## FeMnGe$_2$ in P4/mmm, P4/mmm order with 33% unlike pairs
DFT-r2SCAN results
remark: doubtful: it includes the strain energy of another functional's geometry
ΔE relative to the P4/mmm ordered structure (67% unlike pairs): -7.851 meV per atom

## CoIrSc$_2$ in P4/mmm, P4/mmm order with 33% unlike pairs
PET-OMat-S (machine-learned potential) results
ΔE relative to the P4/mmm ordered structure (67% unlike pairs): 9.234 meV per atom

## SnAlCo$_2$ in I4/mmm
DFT-r2SCAN results
remark: doubtful: it includes the strain energy of another functional's geometry
ΔE relative to the P4/mmm ordered structure (67% unlike pairs): -13.45 meV per atom